Formula, System, Method, "Closest gadolinium–arsenic distance, charge state 0 [Å]", "Δr(Gd) from the lattice site, q = 0 [Å]"
luzonite Ga₀.₇₅Al₀.₂₅As, "substitutional Gd on the Ga site, an ordered alloy", HSE06, 2.75, 0.06